Calculations on SrAg6Sn2 (P4/mmm) with GGA-PBEsol (remark: without LO-TO splitting) yield an ω_max(Γ) of 178 cm⁻¹.

With rVV10, we obtain for F₄O₂Os (P6₁) (+1.5% biaxial strain in the (0001) plane, other dimensions held) (remark: without LO-TO splitting) an ω_max(Γ) of 956 cm⁻¹.